Simulation summary

When Fe5Ti [Cmmm] is calculated with DFT (r2SCAN), the R at λ = 450 nm is 52 %, the R at λ = 550 nm is 54 %, the R at λ = 633 nm is 55 % and the R at λ = 650 nm is 56 %. We ran DFT (r2SCAN) on Y8Sr [Fmmm] and found that its Y 4d PDOS per atom integrated over occupied states is 2.1 and its centroid of the occupied Y 4d PDOS (EF = 0) is -0.91 eV.